Formula	Space group	System	Functional	Average volume per atom [Å³/atom]
Sn$_{3}$C$_{2}$Si$_{3}$	P3m1	-	MACE-MPA-0 (machine-learned potential)	18.5
Pd$_{5}$Cu$_{4}$	I4/mmm	(100) plane strained biaxially by +2%	r2SCAN meta-GGA	13.8
W5Mn	Cmmm	-	GGA-PBEsol	15.0
SrSb$_{4}$O$_{6}$Br$_{2}$	I4/mmm	-	vdW-DF3-opt1	17.7
NaAc$_{2}$OsSe$_{6}$	Fm-3m	-	r2SCAN meta-GGA	25.6
MgIn$_{2}$Se$_{4}$	I422	at p = 4 GPa	DFT-LDA	23.0
Ca2ScBiSn2O9	Cmmm	-	r2SCAN meta-GGA	13.2
Pt7LiCu4	Pmm2	-	SevenNet-0 (machine-learned potential)	14.4